Simulation summary

Calculations on the Al adatom on the CsCl-type OsAl(111) surface with Al termination (ideal cut, lowest-energy termination) with r²SCAN (remark: not checked against measurements; this ideal face wouldn't be stable in equilibrium; uses lower magnetic states in which it wasn't relaxed) yield a Vineyard attempt frequency of 4.0 THz and a magnitude of the saddle's imaginary frequency of 2.8 THz. With r²SCAN, we obtain for the Lu adatom on a C15 Al₂Lu(100) slab terminated by Lu atoms (ideal cut, lowest-energy termination) (remark: not checked against measurements; its lowest form is Lu on Al's site plus Al adatom; uses lower magnetic states in which it wasn't relaxed; this ideal face wouldn't be stable in equilibrium) a Vineyard attempt frequency (along the faster of two perpendicular surface axes) of 7.6 THz and a magnitude of the saddle's imaginary frequency (along the faster of two perpendicular surface axes) of 1.0 THz. Calculations on the Al vacancy on the Al-terminated (112) surface of I4/mmm Al₄Ca (ideal cut, lowest-energy termination) with r²SCAN (remark: not checked against measurements; uses lower magnetic states in which it wasn't relaxed) yield a Vineyard attempt frequency (along [-110]) of 81 THz and a magnitude of the saddle's imaginary frequency (along [-110]) of 3.0 THz. With r²SCAN, we obtain for the Ti adatom on Si/Ti-terminated FeB-type TiSi(001) (ideal cut, lowest-energy termination) (remark: not checked against measurements; its lowest form is Ti on Si's site plus Si adatom; may include the magnetism of the slab's underside; uses lower magnetic states in which it wasn't relaxed; this ideal face wouldn't be stable in equilibrium) a Vineyard attempt frequency (along [010]) of 2.5 THz and a magnitude of the saddle's imaginary frequency (along [010]) of 0.8 THz. Calculations on the Au vacancy on Al/Au-terminated fluorite AuAl2(110) (ideal cut) with r²SCAN (remark: not checked against measurements; its lowest form is Al vacancy plus Al on Au's site; a lower path may exist; may depend on the cell's size; this ideal face wouldn't be stable in equilibrium) yield a Vineyard attempt frequency (along [-110]) of 6.7 THz and a magnitude of the saddle's imaginary frequency (along [-110]) of 2.1 THz. Calculations on the Mo vacancy on bcc Mo(321) (ideal cut) with r²SCAN (remark: not checked against measurements) yield a Vineyard attempt frequency (along [-111]) of 24 THz and a magnitude of the saddle's imaginary frequency (along [-111]) of 2.4 THz. Calculations on V_Ti at the Si/Ti-terminated C49 TiSi₂(001) surface (ideal cut) with r²SCAN (remark: not checked against measurements; a lower path may exist; a lower form of the defect may exist; uses lower magnetic states in which it wasn't relaxed; this ideal face wouldn't be stable in equilibrium) yield a Vineyard attempt frequency (along [100]) of 120 THz and a magnitude of the saddle's imaginary frequency (along [100]) of 4.2 THz. Calculations on a single Cu adatom on the fcc Cu (331) surface (ideal cut) with r²SCAN (remark: not checked against measurements) yield a Vineyard attempt frequency (along [-110]) of 3.1 THz and a magnitude of the saddle's imaginary frequency (along [-110]) of 2.0 THz. With r²SCAN, we obtain for the Al atom adsorbed on the Al-terminated (110) surface of CuAl (space group C2/m) (ideal cut, lowest-energy termination, cell with β = 125°) (remark: not checked against measurements; this ideal face wouldn't be stable in equilibrium; the path runs obliquely to this direction) a Vineyard attempt frequency (across [1-10]) of 8.0 THz and a magnitude of the saddle's imaginary frequency (across [1-10]) of 1.4 THz. Calculations on the Ta vacancy on Si-terminated CuAl2-type Ta2Si(211) (ideal cut) with r²SCAN (remark: not checked against measurements; may include the magnetism of the slab's underside; uses lower magnetic states in which it wasn't relaxed; another, rearranged cut of this plane is lower; this ideal face wouldn't be stable in equilibrium) yield a Vineyard attempt frequency (across [-111]) of 9.5 THz and a magnitude of the saddle's imaginary frequency (across [-111]) of 1.5 THz.